Calculated properties

Zr-site Ge in antiferroelectric PbZrO3 (Δμi = 0 for all elements, relative to the elemental phases) was studied in rev-vdW-DF2 with HSE06 band edges (remark: not checked against measurements), where its formation energy with the Fermi level at midgap equals 5.88 eV and its thermodynamically stable charge state at EF = E_VBM + Eg/2 equals 0.00 e.
Co on Al's site in InAl3As4 (P-43m) (an ordered alloy, with the pure elements as reservoirs) was studied in r²SCAN with HSE06 band edges (remark: not checked against measurements), where its formation energy with the Fermi level at midgap equals 1.77 eV and its thermodynamically stable charge state at EF = E_VBM + Eg/2 equals -1 e.
Ca-site Pb in fluorite CaF2 (Δμi = 0 for all elements, relative to the elemental phases) was studied in rev-vdW-DF2 with HSE06 band edges (remark: not checked against measurements), where its formation energy with the Fermi level at midgap equals 5.27 eV and its thermodynamically stable charge state at EF = E_VBM + Eg/2 equals 0.00 e.
As-site H in Al8SbAs7 (F-43m, cubic) (ordered alloy, 24g site with 4-fold Al coordination, mean distance 2.47 Å, atoms exchanged with the pure elemental phases) was studied in r²SCAN with HSE06 band edges (remark: not checked against measurements), where its formation energy with the Fermi level at midgap equals 3.36 eV and its thermodynamically stable charge state at EF = E_VBM + Eg/2 equals 0.00 e.